First-principles data

Crystal; Space group; Functional; Result
C₁₄H₁₀N₂O₄S; P1̄, no. 2; r²SCAN+rVV10; "closest C–H contact distance 1.08 angstrom; closest O–N contact distance 1.23 angstrom; shortest C–C bond length 1.36 angstrom; closest C–N contact distance 1.40 angstrom; closest O–S contact distance 1.43 angstrom"
Cr2 Mn1 O8 Pb1; C2/m, no. 12; r²SCAN+U; "closest Cr–O contact distance 1.62 angstrom; closest Mn–O contact distance 2.07 angstrom; closest Pb–O contact distance 2.54 angstrom"
Ba2BN2Cl; R-3m; r2SCAN; "closest B–N contact distance 1.34 angstrom; closest Ba–N contact distance 2.67 angstrom; closest Ba–Cl contact distance 3.36 angstrom"
C₂H₄BrN₃; P2₁/c, no. 14; r²SCAN+rVV10; "closest H–N contact distance 1.03 angstrom; closest C–H contact distance 1.08 angstrom; closest C–N contact distance 1.31 angstrom; closest H–Br contact distance 2.28 angstrom"
Mg14 Ni1 Zn1; P6̄m2, no. 187; r2SCAN; "closest Mg–Ni contact distance 2.94 angstrom; shortest Mg–Mg bond length 2.98 angstrom; closest Mg–Zn contact distance 3.05 angstrom"
Rb2ScNp3O12; C2/m; r²SCAN+U; "closest Np–O contact distance 1.91 angstrom; closest Sc–O contact distance 2.09 angstrom; closest Rb–O contact distance 3.20 angstrom"
Ti3MoB4; Pm; r2SCAN; "shortest B–B bond length 1.81 angstrom; closest Mo–B contact distance 2.32 angstrom; closest Ti–B contact distance 2.32 angstrom"
Co1 Ga1 In1 La2; P4/mmm, no. 123; r2SCAN; "closest Co–Ga contact distance 2.34 angstrom; closest La–Co contact distance 2.62 angstrom; closest La–In contact distance 3.51 angstrom"
Br10 Ca3 Fr4; I4/mmm, no. 139; r²SCAN+rVV10; "closest Ca–Br contact distance 2.83 angstrom; closest Fr–Br contact distance 3.64 angstrom"
Cu2 Ge1 Zr1; Cmcm, no. 63; r2SCAN; "shortest Cu–Cu bond length 2.45 angstrom; closest Cu–Ge contact distance 2.48 angstrom; closest Zr–Ge contact distance 2.77 angstrom"
Ti2NiZn; P4/mmm; r2SCAN; "closest Ti–Ni contact distance 2.60 angstrom; closest Ti–Zn contact distance 2.72 angstrom"
C₁₆H₁₄I₂N₂; P2₁/c, no. 14; r²SCAN+rVV10; "closest C–H contact distance 1.08 angstrom; closest C–N contact distance 1.27 angstrom; shortest C–C bond length 1.38 angstrom; closest C–I contact distance 2.12 angstrom"
NbSnBi; Fddd; r2SCAN; "shortest Nb–Nb bond length 2.89 angstrom; closest Nb–Sn contact distance 2.93 angstrom; shortest Bi–Bi bond length 3.01 angstrom"
F5 Ga1 Zn1; Immm, no. 71; r2SCAN; "closest Ga–F contact distance 1.85 angstrom; closest Zn–F contact distance 1.88 angstrom"
Br4 Er4 O3; Pmm2, no. 25; r²SCAN+rVV10; "closest Er–O contact distance 2.15 angstrom; closest Er–Br contact distance 3.06 angstrom"
Co2 Mn1 Ti3; P4/mmm, no. 123; r2SCAN; "closest Ti–Mn contact distance 2.54 angstrom; closest Ti–Co contact distance 2.56 angstrom"
Zr2NiAl; P-1; r2SCAN; "closest Ni–Al contact distance 2.45 angstrom; closest Zr–Ni contact distance 2.59 angstrom"
In1 Se3 Sn1; P3̄1m, no. 162; r²SCAN+rVV10; "closest Sn–Se contact distance 2.55 angstrom; closest In–Se contact distance 2.81 angstrom"
Al1 F6 In1 Sr1; P312, no. 149; r2SCAN; "closest Al–F contact distance 1.82 angstrom; closest Sr–F contact distance 2.41 angstrom; closest In–F contact distance 2.78 angstrom"
O24 P6 Ti1 V3; R3, no. 146; r²SCAN+U; "closest P–O contact distance 1.52 angstrom; closest V–O contact distance 1.82 angstrom; closest Ti–O contact distance 1.93 angstrom"
MgTi3Pd12; P4/mmm; r2SCAN; "closest Ti–Pd contact distance 2.66 angstrom; shortest Pd–Pd bond length 2.74 angstrom; closest Mg–Pd contact distance 2.76 angstrom"
Eu1 In2 Ni9; P4/mbm, no. 127; r2SCAN; "shortest Ni–Ni bond length 2.36 angstrom; closest Ni–In contact distance 2.62 angstrom; closest Eu–Ni contact distance 3.03 angstrom"
C₈H₅F₃OS; P2₁/c, no. 14; r²SCAN+rVV10; "closest C–H contact distance 1.08 angstrom; closest C–O contact distance 1.21 angstrom; closest C–F contact distance 1.33 angstrom; shortest C–C bond length 1.39 angstrom; closest C–S contact distance 1.75 angstrom"
As2 Se1 Zn4; Cmcm, no. 63; r2SCAN; "closest Zn–As contact distance 2.36 angstrom; closest Zn–Se contact distance 2.42 angstrom"
Nb1 Zr1; P4/nmm, no. 129; r2SCAN; "shortest Nb–Nb bond length 2.79 angstrom; closest Zr–Nb contact distance 3.01 angstrom"
Cu1 Ti1 Zr1; P4/mmm, no. 123; r2SCAN; "closest Ti–Cu contact distance 2.69 angstrom; closest Zr–Cu contact distance 2.85 angstrom"
Ca2 Ga2 In1 Rh5; P4/mbm, no. 127; r2SCAN; "closest Rh–Ga contact distance 2.45 angstrom; closest Rh–In contact distance 2.75 angstrom; closest Ca–Ga contact distance 2.87 angstrom"
Fe1 Hf1 Ni1 Zr1; F4̄3m, no. 216; r2SCAN; "closest Hf–Fe contact distance 2.76 angstrom; closest Zr–Fe contact distance 2.76 angstrom; closest Zr–Ni contact distance 2.76 angstrom"
Ag1 As1 Fr2; Cmcm, no. 63; r²SCAN+rVV10; "closest Ag–As contact distance 2.53 angstrom; closest Fr–Ag contact distance 3.80 angstrom"
C6 Cl1 La2 N6 O6 Rb1; P6₃/m, no. 176; r2SCAN; "closest C–O contact distance 1.29 angstrom; closest C–N contact distance 1.34 angstrom; closest La–O contact distance 2.62 angstrom; closest La–Cl contact distance 2.91 angstrom; closest Rb–O contact distance 2.98 angstrom"
Ag2 Ru1 Y8; C2/m, no. 12; r2SCAN; "closest Y–Ru contact distance 2.86 angstrom; closest Y–Ag contact distance 2.87 angstrom"
Hf8Pd3Zn; P4/mmm; r2SCAN; "closest Hf–Pd contact distance 2.87 angstrom; closest Hf–Zn contact distance 2.89 angstrom"